Calculated properties

| Compound | Space group | System | Functional | Remark | Result |
|---|---|---|---|---|---|
| monoclinic hafnium oxide | - | In–N complex (In(Hf)–N(O)), charge +3, spin 1/2, on the O site with 3 Hf at a mean 2.08 Å, about C1 symmetry, nucleus: O with 1 N at 1.34 Å, 2 Hf at 2.23 to 2.50 Å and 1 In at 2.25 Å, 1.34 Å from the atom with the most spin | DD-PBE0 on HSE06 geometries | - | isotropic ¹⁷O hyperfine coupling a -19.1 MHz; axial ¹⁷O hyperfine coupling b (A∥ = a + 2b) -31.7 MHz; quadrupole coupling eQVzz/h of ¹⁷O -11.3 MHz; net spin on the atom (in its Voronoi cell) 0.169 electrons |
| α-quartz GeO2 | P3121 | Al on Ge's site next to N on O's site, charge 0, spin 1, about C1 symmetry, nucleus: O with 1 Al at 1.71 Å and 1 Ge at 1.71 Å, 2.82 Å from the atom with the most spin | DD-PBE0 on HSE06 geometries | - | isotropic ¹⁷O hyperfine coupling a -3.46 MHz; axial ¹⁷O hyperfine coupling b (A∥ = a + 2b) -1.90 MHz; quadrupole coupling eQVzz/h of ¹⁷O -5.99 MHz; net spin on the atom (in its Voronoi cell) 0.019 electrons |
| zircon-type ZrSiO4 | - | La–vacancy complex (La(Zr)–V(O)), charge -2, spin 1/2, about Cs symmetry, nucleus: O with 1 Si at 1.72 Å and 2 Zr at 2.08 to 2.21 Å, 4.37 Å from the atom with the most spin, mean of 2 alike | HSE | - | isotropic ¹⁷O hyperfine coupling a -21.6 MHz; axial ¹⁷O hyperfine coupling b (A∥ = a + 2b) -1.87 MHz; net spin on the atom (in its Voronoi cell) 0.015 electrons; net s spin on the atom (in its PAW sphere) 0.002 electrons; net p spin on the atom (in its PAW sphere) 0.007 electrons |
| rutile tin dioxide | P4_2/mnm | Al–Al complex (Al(Sn)–Al(Sn)), charge 0, spin 1, about C1 symmetry, nucleus: O with 2 Al at 2.12 to 2.17 Å and 1 Sn at 2.21 Å, with the most spin | PBEsol on HSE06 geometries | not a gapped ground state in this method | isotropic ¹⁷O hyperfine coupling a -13.4 MHz; axial ¹⁷O hyperfine coupling b (A∥ = a + 2b) -49.9 MHz; quadrupole coupling eQVzz/h of ¹⁷O -8.61 MHz; net spin on the atom (in its Voronoi cell) 0.694 electrons |
| α-Al2O3 | R-3c | Y on Al's site next to Zn on Al's site, charge +2, spin 3/2, about C1 symmetry, nucleus: O with 2 Al at 1.89 to 1.90 Å, 1 Zn at 2.05 Å and 1 Y at 2.12 Å, 2.61 Å from the atom with the most spin | DD-PBE0 on HSE06 geometries | the ground state is unsure | isotropic ¹⁷O hyperfine coupling a -19.0 MHz; axial ¹⁷O hyperfine coupling b (A∥ = a + 2b) -10.4 MHz; net spin on the atom (in its Voronoi cell) 0.200 electrons |
| ordered Hf0.5Zr0.5O2 | Pc | Al–Si complex (Al(Zr)–Si(Hf)), polar orthorhombic phase, Hf and Zr in alternate (001) planes, charge 0, spin 1/2, about C1 symmetry, nucleus: O with 2 Hf at 2.00 to 2.21 Å and 1 Zr at 2.14 Å, 2.87 Å from the atom with the most spin | HSE | a lower, rearranged state exists | isotropic ¹⁷O hyperfine coupling a -4.77 MHz; axial ¹⁷O hyperfine coupling b (A∥ = a + 2b) -4.09 MHz; quadrupole coupling eQVzz/h of ¹⁷O 1.66 MHz; field-gradient asymmetry η 0.58; net spin on the atom (in its Voronoi cell) 0.022 electrons; net s spin on the atom (in its PAW sphere) 0.001 electrons |
| anatase TiO2 | I41/amd | vanadium (V, which isn't a vacancy) on Ti's site, charge -1, spin 1, about C2v symmetry, nucleus: O with 2 Ti at 1.88 to 1.89 Å and 1 V at 2.07 Å, 2.07 Å from the atom with the most spin | r²SCAN on HSE06 geometries | in a test radical the isotropic part was over 25% off the all-electron value | isotropic ¹⁷O hyperfine coupling a 0.19 MHz; axial ¹⁷O hyperfine coupling b (A∥ = a + 2b) -1.24 MHz |
| magnesium oxide (MgO) | - | Sc–vacancy complex (Sc(Mg)–V(O)), charge 0, spin 1/2, about C2v symmetry, nucleus: O with 5 Mg at 2.07 to 2.11 Å and 1 Sc at 2.25 Å, 2.25 Å from the atom with the most spin | r²SCAN on HSE06 geometries | in a test radical the isotropic part was over 25% off the all-electron value | isotropic ¹⁷O hyperfine coupling a -2.02 MHz; axial ¹⁷O hyperfine coupling b (A∥ = a + 2b) -1.62 MHz |
| tetragonal strontium titanate | I4/mcm | Co replacing Ti, charge 0, spin 1/2, about C1 symmetry, nucleus: O with 1 Ti at 1.92 Å, 1 Co at 1.94 Å and 4 Sr at 2.67 to 2.78 Å, 1.94 Å from the atom with the most spin | DD-PBE0 on HSE06 geometries | some of the distortion may be the host's own | isotropic ¹⁷O hyperfine coupling a -2.19 MHz; axial ¹⁷O hyperfine coupling b (A∥ = a + 2b) -4.54 MHz; quadrupole coupling eQVzz/h of ¹⁷O -4.79 MHz; net spin on the atom (in its Voronoi cell) 0.010 electrons |
| HfSiO4 | I41/amd | La on Hf's site, charge +1, spin 1, about C1 symmetry, nucleus: O with 1 Si at 1.60 Å, 1 Hf at 2.12 Å and 1 La at 2.44 Å, 2.41 Å from the atom with the most spin | PBEsol on HSE06 geometries | the defect's images may have set the spin's place | isotropic ¹⁷O hyperfine coupling a -1.48 MHz; axial ¹⁷O hyperfine coupling b (A∥ = a + 2b) -9.07 MHz; quadrupole coupling eQVzz/h of ¹⁷O 3.49 MHz; net spin on the atom (in its Voronoi cell) 0.109 electrons |
| cubic yttrium oxide | - | O–O complex (O(i)–O(i)), charge -1, spin 1/2, about C1 symmetry, nucleus: O with 1 O at 2.22 Å and 4 Y at 2.26 to 2.39 Å, part of the defect and with the most spin | r²SCAN on HSE06 geometries | this charge is never the stable one; in a test radical the isotropic part was over 25% off the all-electron value | isotropic ¹⁷O hyperfine coupling a -89.9 MHz; axial ¹⁷O hyperfine coupling b (A∥ = a + 2b) -84.3 MHz |
| m-zirconia | - | C–N complex (C(O)–N(O)), charge +2, spin 1/2, on the O site with 3 Zr at a mean 2.09 Å and the O site with 3 Zr at a mean 2.09 Å, about C1 symmetry, nucleus: O with 4 Zr at 2.13 to 2.29 Å, 2.61 Å from the atom with the most spin | DD-PBE0 on HSE06 geometries | - | isotropic ¹⁷O hyperfine coupling a -11.3 MHz; axial ¹⁷O hyperfine coupling b (A∥ = a + 2b) -2.46 MHz; quadrupole coupling eQVzz/h of ¹⁷O -0.93 MHz; net spin on the atom (in its Voronoi cell) 0.020 electrons |
| hexagonal lanthanum oxide | - | N–Zr complex (N(O)–Zr(La)), charge +3, spin 1/2, on the O site with 4 La at a mean 2.39 Å, about C1 symmetry, nucleus: O with 1 Zr at 2.17 Å and 3 La at 2.38 to 2.47 Å, 2.81 Å from the atom with the most spin | r²SCAN on HSE06 geometries | in a test radical the isotropic part was over 25% off the all-electron value | isotropic ¹⁷O hyperfine coupling a -8.44 MHz; axial ¹⁷O hyperfine coupling b (A∥ = a + 2b) -4.24 MHz |
| monoclinic gallium oxide | - | Be–Li complex (Be(Ga)–Li(i)), charge +1, spin 1/2, on the Ga site with 4 O at a mean 1.84 Å, about Cs symmetry, nucleus: O with 1 Li at 1.97 Å and 2 Ga at 2.07 to 2.08 Å, with the most spin | DD-PBE0 on HSE06 geometries | - | isotropic ¹⁷O hyperfine coupling a -47.8 MHz; axial ¹⁷O hyperfine coupling b (A∥ = a + 2b) -128 MHz; quadrupole coupling eQVzz/h of ¹⁷O -15.1 MHz; net spin on the atom (in its Voronoi cell) 0.859 electrons |
| α-quartz silica | P3_221 | Hf–Na complex (Hf(Si)–Na(i)), charge 0, spin 1/2, about C1 symmetry, nucleus: O with 1 Si at 1.60 Å and 1 Hf at 1.95 Å, 1.95 Å from the atom with the most spin | DD-PBE0 on HSE06 geometries | this charge is never the stable one | isotropic ¹⁷O hyperfine coupling a -5.89 MHz; axial ¹⁷O hyperfine coupling b (A∥ = a + 2b) -2.20 MHz; quadrupole coupling eQVzz/h of ¹⁷O -2.75 MHz; net spin on the atom (in its Voronoi cell) 0.050 electrons |
| zinc oxide (ZnO) | - | Ag–vacancy complex (Ag(Zn)–V(Zn)), charge +1, spin 1, about C1 symmetry, nucleus: O with 3 Zn at 1.92 to 1.93 Å, 3.45 Å from the atom with the most spin | PBEsol on HSE06 geometries | the ground state is unsure | isotropic ¹⁷O hyperfine coupling a -2.31 MHz; axial ¹⁷O hyperfine coupling b (A∥ = a + 2b) -6.51 MHz; quadrupole coupling eQVzz/h of ¹⁷O 1.54 MHz; net spin on the atom (in its Voronoi cell) 0.103 electrons |